DFT results

compound & system & method & remark & gain in integrated IR intensity per cell, taken as that of one line of matching height [km/mol] \\
\hline
α-cristobalite SiO$_2$(101) slab bearing 4.9 single silanols (≡Si-OH) per square nanometer of surface & gain peak (mostly the Si-O stretch of O bonded to Al and Si) in the infrared difference spectrum (after less before, reacting groups only, field normal to the surface, 20 cm-1 line width) of the step Al-O-H* + HfCl4 → Al-O-HfCl3* + HCl (earlier: AlMe3 monomer binds at O-H and loses Me as CH4, then H2O replaces the grafted group's Me with OH, releasing CH4 (twice)), 1.6 nm² cell & r²SCAN+rVV10 & not checked against measurements; the product may have lower forms & 77 \\
bare Ru(0001) & gain peak (mostly the rock of CH3 bonded to C) in the infrared difference spectrum (after less before, reacting groups only, field normal to the surface, 20 cm-1 line width) of the step SiH3(NiPr2) → SiH3* + NiPr2*, 1.0 nm² cell & r²SCAN+rVV10 & not checked against measurements; the product may have lower forms & 3.1 \\
otherwise H-saturated Si(110) surface & gain peak (mostly the Si-H stretch of SiH bonded to Ge and two Si) in the infrared difference spectrum (after less before, reacting groups only, field normal to the surface, 20 cm-1 line width) of the step B2H6(g) → BH3* + BH3(g) (at two bonded surface atoms (bare Ge and bare Ge)), 1.3 nm² cell & r²SCAN+rVV10 & not checked against measurements; the product may have lower forms & 7.0 \\